Relaxed structures from a DFT study of Pt(CH3)2(CO)2 adsorbed on Si-terminated PtSi(011) (axes b < a < c) precovered with 15.8 Si per nm²

They can include metastable forms and reference structures, such as a clean host or a free molecule. Learned potentials proposed many of the starting structures, and made any amorphous part.

A slab (C4H6O2Pt49Si73), relaxed in rev-vdW-DF2 with the first 48 atoms held:
134
Lattice="13.2958 0 0 -5.9615 11.8844 0 0 0 27.5" pbc="T T F"
Si 6.135 1.099 6
Si 12.101 1.52 6
Si 1.321 4.07 6
Si 7.286 4.491 6
Si -3.494 7.041 6
Si 2.472 7.462 6
Si 4.988 10.012 6
Si -2.342 10.433 6
Pt 3.877 0.831 6.859
Pt 8.06 2.352 6.859
Pt -0.938 3.802 6.859
Pt 3.245 5.323 6.859
Pt 7.544 6.773 6.859
Pt -1.569 8.294 6.859
Pt 2.729 9.744 6.859
Pt 6.912 11.265 6.859
Pt 10.164 0.376 7.21
Pt 1.167 1.826 7.21
Pt 5.35 3.347 7.21
Pt 9.648 4.797 7.21
Pt 0.535 6.318 7.21
Pt 4.834 7.768 7.21
Pt -4.279 9.289 7.21
Pt 0.019 10.739 7.21
Si 7.906 0.108 8.069
Si 10.422 2.658 8.069
Si 3.091 3.079 8.069
Si 5.607 5.629 8.069
Si -1.723 6.051 8.069
Si 0.793 8.601 8.069
Si 6.758 9.022 8.069
Si -4.021 11.572 8.069
Si 4.608 0.151 9.099
Si 7.124 2.701 9.099
Si -0.206 3.122 9.099
Si 2.31 5.672 9.099
Si 8.275 6.093 9.099
Si -2.505 8.643 9.099
Si 3.461 9.065 9.099
Si 5.977 11.615 9.099
Pt 0.567 0.984 9.958
Pt 4.866 2.433 9.958
Pt 9.049 3.955 9.958
Pt 0.051 5.405 9.958
Pt 4.234 6.926 9.958
Pt 8.533 8.376 9.958
Pt -0.58 9.897 9.958
Pt 3.719 11.347 9.958
Pt 6.955 0.439 10.286
Pt 11.158 1.952 10.325
Pt 2.11 3.404 10.29
Pt 6.335 4.914 10.339
Pt -2.692 6.372 10.291
Pt 1.522 7.91 10.337
Pt 5.806 9.342 10.283
Pt -3.301 10.865 10.301
Si 2.89 1.291 11.122
Si 8.9 1.693 11.094
Si -1.918 4.26 11.133
Si 4.072 4.658 11.092
Si -0.74 7.631 11.117
Si 7.732 10.608 11.091
Si 6.592 7.206 11.158
Si 1.782 10.192 11.178
Si -0.409 1.3 12.23
Si 0.708 4.704 12.248
Si 3.252 7.217 12.208
Si 9.288 7.649 12.216
Si -1.566 10.226 12.172
Si 4.395 10.609 12.226
Si 5.539 1.777 12.251
Si 8.071 4.284 12.261
Pt 5.224 8.403 13.018
Pt 0.368 11.428 12.985
Pt 10.607 0.994 13.13
Pt 1.496 2.609 13.129
Pt 10.041 5.513 13.144
Pt 0.967 6.954 13.138
Pt -3.823 9.942 13.095
Pt 3.59 0.533 13.302
Pt 7.873 1.962 13.257
Pt -1.229 3.487 13.344
Pt 5.88 4.008 13.339
Pt 3.069 5.012 13.263
Pt -1.712 8.015 13.297
Pt 6.704 10.878 13.28
Pt 7.391 6.53 13.414
Pt 2.54 9.391 13.429
Si 3.773 2.826 14.117
Si 1.259 0.292 14.175
Si 9.75 3.219 14.214
Si -1.011 5.805 14.221
Si 5.073 6.166 14.178
Si 7.602 8.807 14.197
Si 0.177 9.318 14.223
Si 2.713 11.716 14.25
Si -0.383 11.835 15.346
Si 4.245 8.728 15.389
Si 0.922 2.119 15.631
Si -3.502 9.748 15.623
Si 10.885 0.541 15.663
Si 7.28 1.587 15.72
Si 11.916 2.67 15.729
Si 10.08 5.579 15.714
Si 1.015 6.521 15.67
Si 6.008 10.287 15.697
Si 6.095 3.615 15.826
Si 2.862 5.107 15.79
Si 3.263 0.043 15.861
Si 8.019 6.781 15.858
Si -1.63 8.357 15.859
Si 1.932 8.744 15.974
Si 3.85 3.069 16.437
Si 4.533 6.633 16.441
Si 9.769 3.385 16.622
Si 7.838 9.038 16.721
Si 0.014 9.915 16.673
Si 2.805 11.842 16.661
Si -1.11 6.233 16.79
Si 6.504 5.538 17.103
Si 2.398 1.553 17.471
H 4.194 5.503 19.351
O 7.151 2.086 19.455
C 7.119 3.233 19.458
Pt 6.871 5.172 19.518
C 8.72 5.798 19.548
H 5.348 7.403 19.498
H 4.513 3.763 19.582
O 9.766 6.267 19.591
H 7.054 7.907 19.644
C 4.819 4.774 19.883
C 6.311 7.167 19.969
H 4.654 4.887 20.964
H 6.199 7.23 21.061

A slab (C4H6O2Pt49Si73), relaxed in rev-vdW-DF2 with the first 48 atoms held:
134
Lattice="13.2958 0 0 -5.9615 11.8844 0 0 0 27.5" pbc="T T F"
Si 6.135 1.099 6
Si 12.101 1.52 6
Si 1.321 4.07 6
Si 7.286 4.491 6
Si -3.494 7.041 6
Si 2.472 7.462 6
Si 4.988 10.012 6
Si -2.342 10.433 6
Pt 3.877 0.831 6.859
Pt 8.06 2.352 6.859
Pt -0.938 3.802 6.859
Pt 3.245 5.323 6.859
Pt 7.544 6.773 6.859
Pt -1.569 8.294 6.859
Pt 2.729 9.744 6.859
Pt 6.912 11.265 6.859
Pt 10.164 0.376 7.21
Pt 1.167 1.826 7.21
Pt 5.35 3.347 7.21
Pt 9.648 4.797 7.21
Pt 0.535 6.318 7.21
Pt 4.834 7.768 7.21
Pt -4.279 9.289 7.21
Pt 0.019 10.739 7.21
Si 7.906 0.108 8.069
Si 10.422 2.658 8.069
Si 3.091 3.079 8.069
Si 5.607 5.629 8.069
Si -1.723 6.051 8.069
Si 0.793 8.601 8.069
Si 6.758 9.022 8.069
Si -4.021 11.572 8.069
Si 4.608 0.151 9.099
Si 7.124 2.701 9.099
Si -0.206 3.122 9.099
Si 2.31 5.672 9.099
Si 8.275 6.093 9.099
Si -2.505 8.643 9.099
Si 3.461 9.065 9.099
Si 5.977 11.615 9.099
Pt 0.567 0.984 9.958
Pt 4.866 2.433 9.958
Pt 9.049 3.955 9.958
Pt 0.051 5.405 9.958
Pt 4.234 6.926 9.958
Pt 8.533 8.376 9.958
Pt -0.58 9.897 9.958
Pt 3.719 11.347 9.958
Pt 6.955 0.439 10.286
Pt 11.157 1.952 10.325
Pt 2.11 3.405 10.29
Pt 6.335 4.914 10.338
Pt -2.692 6.373 10.291
Pt 1.522 7.91 10.337
Pt 5.806 9.341 10.283
Pt -3.301 10.864 10.301
Si 2.89 1.291 11.121
Si 8.9 1.693 11.094
Si -1.918 4.26 11.133
Si 4.072 4.658 11.092
Si -0.74 7.631 11.117
Si 7.732 10.608 11.091
Si 6.593 7.206 11.158
Si 1.782 10.192 11.178
Si -0.409 1.3 12.23
Si 0.708 4.704 12.247
Si 3.252 7.216 12.208
Si 9.288 7.649 12.215
Si -1.565 10.226 12.173
Si 4.395 10.609 12.226
Si 5.539 1.778 12.251
Si 8.072 4.285 12.261
Pt 5.224 8.403 13.018
Pt 0.369 11.43 12.987
Pt 10.608 0.994 13.129
Pt 1.496 2.609 13.129
Pt 10.042 5.514 13.144
Pt 0.967 6.954 13.138
Pt -3.823 9.942 13.095
Pt 3.59 0.533 13.3
Pt 7.874 1.963 13.258
Pt -1.228 3.488 13.344
Pt 5.881 4.007 13.34
Pt 3.07 5.011 13.263
Pt -1.711 8.016 13.299
Pt 6.704 10.878 13.279
Pt 7.392 6.53 13.414
Pt 2.54 9.39 13.428
Si 3.773 2.825 14.117
Si 1.259 0.292 14.173
Si 9.751 3.22 14.214
Si -1.011 5.805 14.222
Si 5.074 6.165 14.177
Si 7.602 8.808 14.197
Si 0.178 9.319 14.225
Si 2.714 11.715 14.249
Si -0.376 11.836 15.35
Si 4.245 8.727 15.389
Si 0.923 2.116 15.632
Si -3.499 9.75 15.622
Si 10.888 0.541 15.661
Si 7.286 1.59 15.723
Si 11.917 2.671 15.73
Si 10.08 5.579 15.714
Si 1.015 6.519 15.671
Si 6.009 10.287 15.696
Si 6.096 3.616 15.828
Si 2.861 5.105 15.79
Si 3.269 0.044 15.858
Si 8.02 6.783 15.858
Si -1.628 8.358 15.861
Si 1.932 8.741 15.973
Si 3.851 3.068 16.437
Si 4.533 6.632 16.439
Si 9.769 3.385 16.622
Si 7.841 9.04 16.72
Si 0.018 9.915 16.677
Si 2.808 11.84 16.661
Si -1.111 6.233 16.791
Si 6.504 5.54 17.103
Si 2.4 1.551 17.47
H 4.182 5.415 19.323
O 7.234 2.104 19.475
C 7.173 3.25 19.469
Pt 6.867 5.181 19.519
H 5.262 7.351 19.509
H 4.559 3.691 19.592
C 8.697 5.862 19.555
O 9.731 6.359 19.595
H 6.95 7.922 19.606
C 4.827 4.718 19.875
C 6.243 7.159 19.96
H 4.648 4.848 20.952
H 6.156 7.234 21.054

A slab (C4H6O2Pt49Si73), relaxed in rev-vdW-DF2 with the first 48 atoms held:
134
Lattice="13.2958 0 0 -5.9615 11.8844 0 0 0 27.5" pbc="T T F"
Si 6.135 1.099 6
Si 12.101 1.52 6
Si 1.321 4.07 6
Si 7.286 4.491 6
Si -3.494 7.041 6
Si 2.472 7.462 6
Si 4.988 10.012 6
Si -2.342 10.433 6
Pt 3.877 0.831 6.859
Pt 8.06 2.352 6.859
Pt -0.938 3.802 6.859
Pt 3.245 5.323 6.859
Pt 7.544 6.773 6.859
Pt -1.569 8.294 6.859
Pt 2.729 9.744 6.859
Pt 6.912 11.265 6.859
Pt 10.164 0.376 7.21
Pt 1.167 1.826 7.21
Pt 5.35 3.347 7.21
Pt 9.648 4.797 7.21
Pt 0.535 6.318 7.21
Pt 4.834 7.768 7.21
Pt -4.279 9.289 7.21
Pt 0.019 10.739 7.21
Si 7.906 0.108 8.069
Si 10.422 2.658 8.069
Si 3.091 3.079 8.069
Si 5.607 5.629 8.069
Si -1.723 6.051 8.069
Si 0.793 8.601 8.069
Si 6.758 9.022 8.069
Si -4.021 11.572 8.069
Si 4.608 0.151 9.099
Si 7.124 2.701 9.099
Si -0.206 3.122 9.099
Si 2.31 5.672 9.099
Si 8.275 6.093 9.099
Si -2.505 8.643 9.099
Si 3.461 9.065 9.099
Si 5.977 11.615 9.099
Pt 0.567 0.984 9.958
Pt 4.866 2.433 9.958
Pt 9.049 3.955 9.958
Pt 0.051 5.405 9.958
Pt 4.234 6.926 9.958
Pt 8.533 8.376 9.958
Pt -0.58 9.897 9.958
Pt 3.719 11.347 9.958
Pt 6.956 0.439 10.285
Pt 11.158 1.952 10.325
Pt 2.11 3.405 10.29
Pt 6.335 4.915 10.342
Pt -2.693 6.373 10.29
Pt 1.522 7.91 10.337
Pt 5.806 9.341 10.281
Pt -3.301 10.865 10.303
Si 2.89 1.291 11.122
Si 8.902 1.692 11.092
Si -1.918 4.26 11.131
Si 4.071 4.659 11.09
Si -0.74 7.631 11.116
Si 7.731 10.608 11.09
Si 6.592 7.206 11.159
Si 1.782 10.192 11.18
Si -0.411 1.299 12.23
Si 0.706 4.706 12.247
Si 3.25 7.218 12.208
Si 9.286 7.65 12.216
Si -1.568 10.226 12.172
Si 4.394 10.609 12.227
Si 5.54 1.781 12.253
Si 8.07 4.283 12.262
Pt 5.225 8.402 13.017
Pt 0.367 11.427 12.983
Pt 10.607 0.993 13.133
Pt 1.495 2.608 13.126
Pt 10.042 5.513 13.142
Pt 0.964 6.958 13.14
Pt -3.825 9.942 13.098
Pt 3.59 0.534 13.302
Pt 7.872 1.959 13.254
Pt -1.227 3.488 13.341
Pt 3.063 5.012 13.258
Pt -1.716 8.015 13.295
Pt 6.703 10.877 13.278
Pt 5.886 4.008 13.357
Pt 7.393 6.527 13.415
Pt 2.541 9.392 13.433
Si 3.774 2.828 14.111
Si 1.258 0.291 14.174
Si 9.749 3.219 14.208
Si -1.013 5.806 14.221
Si 5.071 6.163 14.172
Si 7.6 8.806 14.198
Si 0.176 9.317 14.222
Si 2.711 11.716 14.254
Si -0.388 11.841 15.342
Si 4.24 8.729 15.389
Si 0.917 2.119 15.628
Si -3.507 9.751 15.627
Si 10.88 0.54 15.669
Si 7.274 1.594 15.719
Si 11.911 2.669 15.726
Si 10.073 5.579 15.712
Si 1.011 6.527 15.674
Si 6.005 10.289 15.692
Si 6.091 3.621 15.846
Si 2.856 5.11 15.787
Si 3.257 0.046 15.863
Si 8.011 6.781 15.864
Si -1.635 8.359 15.856
Si 1.929 8.75 15.979
Si 3.84 3.069 16.429
Si 4.534 6.631 16.432
Si 9.763 3.382 16.613
Si 7.832 9.04 16.723
Si 0.007 9.921 16.669
Si 2.796 11.85 16.666
Si -1.116 6.236 16.789
Si 6.504 5.549 17.13
Si 2.39 1.558 17.472
H 6.218 2.778 18.915
H 7.979 2.901 19.174
H 4.445 4.034 19.252
C 6.998 3.224 19.546
Pt 6.796 5.333 19.582
H 4.083 5.741 19.631
C 8.742 5.468 19.67
O 9.884 5.519 19.772
C 4.739 4.893 19.869
C 6.319 7.196 19.941
O 5.926 8.252 20.152
H 6.863 2.867 20.578
H 4.607 4.625 20.928

A slab (C4H6O2Pt49Si73), relaxed in rev-vdW-DF2 with the first 48 atoms held:
134
Lattice="13.2958 0 0 -5.9615 11.8844 0 0 0 27.5" pbc="T T F"
Si 6.135 1.099 6
Si 12.101 1.52 6
Si 1.321 4.07 6
Si 7.286 4.491 6
Si -3.494 7.041 6
Si 2.472 7.462 6
Si 4.988 10.012 6
Si -2.342 10.433 6
Pt 3.877 0.831 6.859
Pt 8.06 2.352 6.859
Pt -0.938 3.802 6.859
Pt 3.245 5.323 6.859
Pt 7.544 6.773 6.859
Pt -1.569 8.294 6.859
Pt 2.729 9.744 6.859
Pt 6.912 11.265 6.859
Pt 10.164 0.376 7.21
Pt 1.167 1.826 7.21
Pt 5.35 3.347 7.21
Pt 9.648 4.797 7.21
Pt 0.535 6.318 7.21
Pt 4.834 7.768 7.21
Pt -4.279 9.289 7.21
Pt 0.019 10.739 7.21
Si 7.906 0.108 8.069
Si 10.422 2.658 8.069
Si 3.091 3.079 8.069
Si 5.607 5.629 8.069
Si -1.723 6.051 8.069
Si 0.793 8.601 8.069
Si 6.758 9.022 8.069
Si -4.021 11.572 8.069
Si 4.608 0.151 9.099
Si 7.124 2.701 9.099
Si -0.206 3.122 9.099
Si 2.31 5.672 9.099
Si 8.275 6.093 9.099
Si -2.505 8.643 9.099
Si 3.461 9.065 9.099
Si 5.977 11.615 9.099
Pt 0.567 0.984 9.958
Pt 4.866 2.433 9.958
Pt 9.049 3.955 9.958
Pt 0.051 5.405 9.958
Pt 4.234 6.926 9.958
Pt 8.533 8.376 9.958
Pt -0.58 9.897 9.958
Pt 3.719 11.347 9.958
Pt 6.956 0.439 10.285
Pt 11.158 1.952 10.325
Pt 2.11 3.404 10.289
Pt 6.335 4.915 10.342
Pt -2.693 6.373 10.29
Pt 1.522 7.91 10.337
Pt 5.806 9.341 10.282
Pt -3.301 10.865 10.302
Si 2.89 1.291 11.122
Si 8.902 1.691 11.092
Si -1.918 4.26 11.131
Si 4.071 4.659 11.09
Si -0.74 7.631 11.116
Si 7.731 10.608 11.09
Si 6.592 7.206 11.16
Si 1.782 10.192 11.179
Si -0.41 1.298 12.23
Si 0.707 4.705 12.247
Si 3.251 7.218 12.208
Si 9.286 7.649 12.216
Si -1.567 10.226 12.172
Si 4.395 10.608 12.227
Si 5.54 1.78 12.253
Si 8.071 4.283 12.262
Pt 5.225 8.401 13.019
Pt 0.367 11.427 12.983
Pt 10.608 0.993 13.133
Pt 1.496 2.607 13.126
Pt 10.043 5.513 13.142
Pt 0.965 6.957 13.139
Pt -3.824 9.941 13.098
Pt 3.591 0.533 13.301
Pt 7.874 1.959 13.254
Pt -1.226 3.487 13.341
Pt 3.065 5.011 13.258
Pt -1.714 8.015 13.296
Pt 6.704 10.876 13.279
Pt 5.887 4.007 13.357
Pt 7.393 6.526 13.415
Pt 2.541 9.391 13.431
Si 3.775 2.827 14.112
Si 1.259 0.291 14.174
Si 9.751 3.219 14.208
Si -1.011 5.805 14.22
Si 5.072 6.162 14.174
Si 7.601 8.805 14.199
Si 0.177 9.317 14.222
Si 2.713 11.715 14.254
Si -0.385 11.839 15.343
Si 4.243 8.726 15.391
Si 0.919 2.117 15.629
Si -3.505 9.749 15.627
Si 10.882 0.54 15.668
Si 7.277 1.591 15.719
Si 11.914 2.669 15.725
Si 10.076 5.579 15.712
Si 1.014 6.525 15.672
Si 6.007 10.288 15.693
Si 6.093 3.617 15.844
Si 2.859 5.109 15.787
Si 3.26 0.044 15.861
Si 8.013 6.78 15.864
Si -1.632 8.358 15.857
Si 1.931 8.747 15.976
Si 3.842 3.067 16.43
Si 4.536 6.629 16.435
Si 9.766 3.382 16.613
Si 7.834 9.039 16.725
Si 0.011 9.918 16.671
Si 2.8 11.849 16.666
Si -1.113 6.234 16.788
Si 6.507 5.544 17.128
Si 2.392 1.555 17.472
H 6.368 2.759 18.875
H 8.101 2.942 19.25
H 4.524 3.912 19.294
C 7.088 3.231 19.556
Pt 6.809 5.331 19.58
H 4.081 5.617 19.584
C 8.749 5.539 19.655
O 9.889 5.63 19.744
C 4.772 4.812 19.87
C 6.262 7.176 19.932
O 5.831 8.219 20.137
H 6.895 2.868 20.577
H 4.639 4.592 20.94

A slab (C4H6O2Pt49Si73), relaxed in rev-vdW-DF2 with the first 48 atoms held:
134
Lattice="13.2958 0 0 -5.9615 11.8844 0 0 0 27.5" pbc="T T F"
Si 6.135 1.099 6
Si 12.101 1.52 6
Si 1.321 4.07 6
Si 7.286 4.491 6
Si -3.494 7.041 6
Si 2.472 7.462 6
Si 4.988 10.012 6
Si -2.342 10.433 6
Pt 3.877 0.831 6.859
Pt 8.06 2.352 6.859
Pt -0.938 3.802 6.859
Pt 3.245 5.323 6.859
Pt 7.544 6.773 6.859
Pt -1.569 8.294 6.859
Pt 2.729 9.744 6.859
Pt 6.912 11.265 6.859
Pt 10.164 0.376 7.21
Pt 1.167 1.826 7.21
Pt 5.35 3.347 7.21
Pt 9.648 4.797 7.21
Pt 0.535 6.318 7.21
Pt 4.834 7.768 7.21
Pt -4.279 9.289 7.21
Pt 0.019 10.739 7.21
Si 7.906 0.108 8.069
Si 10.422 2.658 8.069
Si 3.091 3.079 8.069
Si 5.607 5.629 8.069
Si -1.723 6.051 8.069
Si 0.793 8.601 8.069
Si 6.758 9.022 8.069
Si -4.021 11.572 8.069
Si 4.608 0.151 9.099
Si 7.124 2.701 9.099
Si -0.206 3.122 9.099
Si 2.31 5.672 9.099
Si 8.275 6.093 9.099
Si -2.505 8.643 9.099
Si 3.461 9.065 9.099
Si 5.977 11.615 9.099
Pt 0.567 0.984 9.958
Pt 4.866 2.433 9.958
Pt 9.049 3.955 9.958
Pt 0.051 5.405 9.958
Pt 4.234 6.926 9.958
Pt 8.533 8.376 9.958
Pt -0.58 9.897 9.958
Pt 3.719 11.347 9.958
Pt 11.123 1.958 10.285
Pt 2.136 3.426 10.258
Pt 6.342 4.904 10.265
Pt -2.675 6.381 10.308
Pt 1.514 7.897 10.303
Pt -3.308 10.866 10.27
Pt 6.983 0.484 10.412
Pt 5.818 9.36 10.382
Si 2.922 1.277 11.043
Si -1.913 4.247 11.127
Si 4.091 4.667 11.122
Si 6.587 7.194 11.128
Si 1.77 10.206 11.092
Si -0.744 7.645 11.164
Si 7.735 10.612 11.213
Si 8.865 1.749 11.32
Si -0.436 1.223 12.178
Si 5.59 1.649 12.194
Si 0.767 4.672 12.168
Si 9.285 7.574 12.194
Si -1.483 10.225 12.236
Si 4.418 10.522 12.216
Si 8.138 4.222 12.292
Si 3.344 7.199 12.261
Pt 1.574 2.516 12.901
Pt 10.538 0.917 12.957
Pt 5.826 3.892 13.007
Pt 0.989 6.898 13.043
Pt -3.899 9.854 12.956
Pt 10.126 5.486 13.139
Pt 3.592 0.428 13.197
Pt 2.479 9.357 13.236
Pt -1.11 3.409 13.282
Pt 3.128 4.966 13.342
Pt 7.35 6.427 13.334
Pt 5.229 8.454 13.309
Pt -1.691 8.025 13.413
Pt 0.434 11.605 13.379
Pt 6.756 10.964 13.586
Pt 8.065 2.147 13.889
Si 3.817 2.728 14.098
Si -0.907 5.76 14.195
Si 5.107 6.089 14.225
Si 7.611 8.703 14.187
Si 0.257 9.29 14.219
Si 2.74 11.651 14.249
Si 1.331 0.426 14.264
Si 10.048 3.312 14.44
Si 0.965 2.885 15.246
Si 11.328 0.156 15.338
Si 6.377 3.079 15.325
Si -3.19 9.274 15.355
Si 1.287 6.477 15.515
Si -2.612 11.517 15.649
Si 12.088 2.336 15.68
Si 8.046 6.319 15.725
Si 2.279 8.685 15.741
Si -0.247 11.853 15.721
Si 10.262 5.494 15.766
Si 4.636 8.36 15.788
Si 2.852 4.814 15.922
Si -1.262 8.213 16.075
Si 6.376 9.977 16.14
Si 3.152 2.504 16.395
Si 8.727 1.868 16.462
Si 3.39 11.421 16.506
C 5.75 1.744 16.556
Si 4.789 6.101 16.603
Si 8.246 8.532 16.606
Si 1.508 0.767 16.747
Si -0.813 5.968 16.722
Si 0.421 9.767 16.756
Si 10.471 3.419 16.924
Si 6.748 4.761 16.91
O 4.508 1.954 17.217
Pt 7.132 2.574 18.117
H 0.703 11.836 18.669
H 8.379 0.33 19.061
C 7.343 0.682 19.128
H 8.937 4.253 19.335
C 5.746 3.123 19.392
H 9.475 2.548 19.498
C 8.614 3.228 19.553
H 7.076 0.829 20.182
O 4.953 3.437 20.155
H 8.199 3.186 20.57
